Calculated properties

interstitial H in amorphous Sn-Zn oxide (Sn:Zn = 1:1), 155-atom sample no. 3, Fermi level at the conduction band minimum, against ½H2 / HSE (remark: a learned potential made the glass; the activation energy is too high, to judge by measurements on In-Ga-Zn oxides) / formation energy of the most stable site plus percolation barrier for migration, charge +1: 0.01 eV
sinoite (disilicon dinitride oxide), defect pair of B on the Si site and an O antisite on the N site, charge +1, spin 1/2, about C1 symmetry, nucleus: N with 3 Si at 1.70 to 1.75 Å, 2.72 Å from the atom with the most spin / r2SCAN on HSE06 geometries / quadrupolar coupling constant C_Q for nitrogen-14: -1.76 MHz / spin density integrated over the atom's Voronoi cell: 0.062 electrons
isolated Ti adatom on W(110) under 3% biaxial compressive strain / GGA-PBEsol (remark: not checked against measurements) / adatom migration barrier for hopping in the most favorable direction: 0.454 eV
gaseous CoBr3, name: cobalt tribromide / G0W0@ωB97X-D3(BJ)//ωB97X-D3(BJ) (remark: not checked against measurements) / vertical ionization energy from occupied level 1 (counted from the HOMO, degenerate levels as one): 10.3 eV / vertical ionization energy from occupied level 2 (counted from the HOMO, degenerate levels as one): 10.8 eV / vertical ionization energy from occupied level 3 (counted from the HOMO, degenerate levels as one): 11.1 eV / vertical ionization energy from occupied level 4 (counted from the HOMO, degenerate levels as one): 11.2 eV / vertical ionization energy from occupied level 5 (counted from the HOMO, degenerate levels as one): 11.3 eV / vertical ionization energy from occupied level 6 (counted from the HOMO, degenerate levels as one): 11.3 eV
bare Ta(110), surface Ta atom (bonded to 10 Ta, and to In of the adsorbate; level with the adsorbate-free surface's top heavy atom; one of 3 alike) beside reacted InMe3 (split into CH3In (on Ta) and 2 × CH3 (on Ta)), coverage 0.81 per nm² / r2SCAN+rVV10 (remark: other products may be lower) / shortest Ta-Ta bond distance: 2.78 Å / upper end of the Ta–Ta bond-length range: 3.41 Å / Ta–In bond length to the adsorbate: 2.94 Å
alpha-Al2O3 (R-3c), interstitial Fe, charge +3, 1 unpaired electron, no free-carrier scattering, 1e20 defects/cm³, averaged over directions / PBEsol (partly with r2SCAN force constants) + T-matrix and Boltzmann transport (remark: the same calculation in r2SCAN missed its lab check on dopants that give free carriers; the defect's scattering is probably a little low; leaves out scattering by the defect's spin or reorientation; sensitive to a small gap between the defect's levels) / lattice thermal conductivity reduction at room temperature: 28 % / increase in thermal resistivity at room temperature: 11 m K/kW
an SnS-type monolayer of Pb2STe (Pb and S above, Pb and Te below), uniform polarization reversal at fixed lattice, at the transition state / r2SCAN+rVV10 (remark: not checked against measurements) / shortest lead–sulfur distance for 5-coordinate lead: 2.67 Å / max d(Pb-S) for CN(Pb) = 5: 3.51 Å / shortest lead–tellurium distance for 5-coordinate lead: 2.99 Å / max d(Pb-Te) for CN(Pb) = 5: 3.22 Å
atomic H on tetragonal-phase MoSi2(112), Si termination, precovered by 6.5 CH3 groups per nm², 1.24 nm² of surface per periodic cell / rev-vdW-DF2 (remark: the surface itself rearranges; an adsorbed state may be short-lived; the layer has a lower arrangement that the search missed; may include a further rebuilding of the surface) / shortest adsorbate-to-substrate H–Mo bond distance: 1.74 Å
m-hafnia, P on the O site, 1×10²⁰ cm⁻³ defects of net charge +1, phosphorus displaced on relaxation to a quasi-interstitial position by the empty threefold oxygen site, scattering by free electrons and holes omitted, a-axis shortest and c-axis longest / r2SCAN + T-matrix and Boltzmann transport (remark: this method missed its lab check on dopants that give free carriers; the defect's scattering is probably a little low; the host's anharmonic force constants fit less well than usual) / κ_ph (∥ a, 300 K): 10.3 W/(m K) / b-axis lattice thermal conductivity κ_lat at room temperature: 11.1 W/(m K) / κ_ph (⊥ ab, T = 300 K): 8.87 W/(m K)
amorphous multicomponent oxide with In, Ga and Zn cations in a mole ratio of 1:3:2, Zn atom (bonded to 3 O; to 4 O without the defect; 3.22 Å from the defect) at interstitial H (charge -1; as a hydroxyl; nearest metals Ga at 2.5 Å, Zn at 2.5 Å, Zn at 2.6 Å, Ga at 2.7 Å and In at 2.9 Å) / r²SCAN (remark: not checked against measurements; a learned potential made the glass; metals trap two of the electrons, and in HSE06 such forms are almost never as stable as charge +1; includes a lasting rearrangement of the glass; without the cell's charged background, about 0.2 eV higher per unit of positive charge; with the core hole its sign may differ) / Zn 1s BE shift (initial state only) vs. mean Zn BE of the defect-free film: 0.23 eV / defect-induced initial-state shift in the Zn 1s binding energy of the same atom: 0.42 eV
rock-salt magnesia, defect pair of B on the Mg site and interstitial H, charge +1, spin 1/2, about Cs symmetry, nucleus: Mg with 6 O at 2.07 to 2.12 Å, 4.69 Å from the atom with the most spin / r2SCAN on HSE06 geometries (remark: this charge is never the stable one; the isotropic part lacks core polarization) / A_iso(²⁵Mg): -6.47 MHz / anisotropic ²⁵Mg hyperfine coupling constant b (A∥ = a + 2b): -0.64 MHz
α-cristobalite SiO2(101) with 4.9 single silanols per nm², band of the O-H stretch of weakly hydrogen-bonded OH bonded to Hf (one mode per cell) at the reacting site before the step O-Hf(C5H5)(OH)2* + H2O → O-Hf(OH)3* + CpH (earlier: HfCp(NMe2)3 binds at O-H and loses NMe2 as HNMe2, then H2O replaces the grafted group's NMe2 with OH, releasing HNMe2 (twice)), 1.6 nm² cell / r2SCAN+rVV10 (remark: such values missed their lab check in r2SCAN+rVV10) / harmonic frequency: 3707 1/cm / harmonic wavenumber ν̃ of the deuterated analogue (D instead of H): 2698 1/cm
cleavage of the Ge–O bond of the germanium silicate cluster model GeF3-OSi(OH)3 by HF2⁻ in water, plus 3 explicit H2O, etchant conc. 1 M, proceeding associatively / ωB97M-V/C-PCM//B3LYP-D4 (remark: this method missed its lab check) / Gibbs free energy of the product complex relative to the separated reactants at 25 °C: -99.6 kJ mol⁻¹
amorphous In-Zn-O with In:Zn = 1:5, O atom (bonded to 4 Zn; 3.39 Å from the defect) at an O vacancy (charge 0; the missing O was bonded to 1 In and 3 Zn; nearest metals Zn at 1.7 Å, In at 1.8 Å, Zn at 2.1 Å, Zn at 2.2 Å and Zn at 3.2 Å) / r²SCAN (remark: not checked against measurements; a learned potential made the glass; includes a lasting rearrangement of the glass; with the core hole its sign may differ) / O 1s BE shift (initial state only) vs. mean O BE of the defect-free film: 0.33 eV / defect-induced initial-state shift in the O 1s binding energy of the same atom: 0.25 eV
Si on Hf's site near the interface of monoclinic HfO2(001) on amorphous SiO2, 0.4 Å into the monoclinic HfO2 layer from interface 2, 7-fold coordinated by O / HSE (remark: one site in one model; a metastable level; includes a wider rearrangement of the stack; this method missed its lab check) / (+1/0) charge transition level above the VBM of monoclinic HfO2: 0.97 eV / (+1/0) defect level below E_C of monoclinic HfO2: 4.71 eV / Fermi level above the amorphous SiO2 VBM at which charge states +1 and 0 have equal formation energy: 1.59 eV / depth of the (+1/0) defect level below the conduction band edge of amorphous SiO2: 5.89 eV / (0/-1) charge transition level above the VBM of monoclinic HfO2: 5.47 eV / (0/-1) defect level below E_C of monoclinic HfO2: 0.21 eV
Ni adatom on freestanding monolayer buckled arsenene / r2SCAN+rVV10 with spin–orbit coupling (remark: such values missed their lab check) / acceptor ionization energy (0/−): 1.89 eV / (0/−) CTL below the CBM: -0.09 eV / (0/-1) transition level referenced to vacuum: -3.66 eV
ZrN (zirconium mononitride) (No. 225), Cu_Zr at the (111) CTB with a cation twin plane / r²SCAN (remark: not checked against measurements; the reference site may not be converged; a lower structure may be missing) / E_seg at the site nearest the fault plane, negative for binding: 0.766 eV / E_seg at the most stable site near the fault, negative for binding: 0.075 eV / change in fault energy per 1% of sites, estimated for a dilute random solid solution: 15.1 mJ/m²
elementary step Ir(acac)(CO)2* → Ir(CO)2* + acac* on Ir(111) predosed with Al to 11.2 per nm², 1.61 nm² cell, acac: acetylacetonate / r2SCAN+rVV10//rev-vdW-DF2 (remark: the same calculation in rev-vdW-DF2 missed its lab check on clean surfaces' barriers; the surface itself rearranges; a bond is so stretched that an adsorbate may be little more than its pieces; the layer rearranges into a higher form than its reference, and a lower one may exist; it may split as it lands; the search may have missed a lower arrangement of the layer; no saddle was found on the path) / energy of the highest point on the proposed path relative to the adsorbed reactant: 0.13 eV
gas-phase protolysis WH2Cp2 + CH3C(O)OH → WH(CH3C(O)O)Cp2 + H2 / transition-state theory with Eckart tunneling on PBE0-D3(BJ)//ωB97X-D3(BJ) (remark: the same calculation in ωB97M-V missed its lab check on rates) / log10 of the high-pressure-limit rate constant (cm³ molecule⁻¹ s⁻¹) at 100 °C: -37.2 / log10 of the high-pressure-limit rate constant (cm³ molecule⁻¹ s⁻¹) at 200 °C: -32.4 / log10 of the high-pressure-limit rate constant (cm³ molecule⁻¹ s⁻¹) at 300 °C: -29.2 / log10 of the high-pressure-limit rate constant (cm³ molecule⁻¹ s⁻¹) at 400 °C: -26.9
amorphous multicomponent oxide with In, Ga and Zn cations in a mole ratio of 2:1:1, In atom (bonded to 5 O; 3.54 Å from the defect) at an O vacancy with one H 2.6 Å away (charge -1; as H on metal; the missing O was bonded to 2 In and 2 Zn; the metals nearest to the vacant site are Zn at 1.6 Å, In at 1.9 Å, In at 2.1 Å, Zn at 2.5 Å and Zn at 3.5 Å) / r²SCAN (remark: such values missed their lab check, which had only other elements; a learned potential made the glass; metals trap two of the electrons, and in HSE06 such forms are almost never as stable as charge +1) / ¹¹⁵In quadrupole coupling C_Q (eQV_zz/h): -175 MHz / η_Q: 0.70
amorphous multicomponent oxide with In, Ga and Zn cations in a mole ratio of 4:1:1, O atom (bonded to 3 In and 1 Zn at 2.04 to 2.38 Å), quenched structure 6, no defects / r2SCAN with semicore states (remark: such values missed their lab check; a learned potential made the glass) / ¹⁷O quadrupolar coupling constant C_Q: -1.55 MHz
zinc-blende InP (F-43m), B on In's site next to interstitial H, charge -1, C3v symmetry, local vibrational mode: the 3rd highest of 7 found about its light atoms, 2-fold degenerate / r²SCAN (remark: the defect has a further local mode, which wasn't calculated) / harmonic vibrational frequency: 530 1/cm / harmonic vibrational frequency (64-site supercell, single k-point): 537 1/cm / harmonic local-mode frequency with boron-10 substituted for the defect's boron-11 atom: 551 1/cm
Cu-for-N substitution at one site 4.3 Å below the TiN(100) surface / BEEF-vdW on rescaled rev-vdW-DF2 geometries (remark: the same calculation in rev-vdW-DF2 missed its lab check on pure metals; run without spin, though it may be magnetic) / E_sub(Cu_N), references solid Cu and gaseous NH3 − 3/2 H2: 5.27 eV
wurtzite AlN (P63mc), S on N's site next to Si on Al's site, charge +1, spin 1/2, about Cs symmetry, nucleus: Al with 4 N at 1.87 to 1.90 Å, 4.94 Å from the atom with the most spin, mean of 2 alike / DD-PBE0 on HSE06 geometries (remark: the isotropic part lacks core polarization) / ²⁷Al isotropic hyperfine coupling constant: 23.0 MHz / ²⁷Al anisotropic hyperfine constant b (A∥ = a + 2b): 1.17 MHz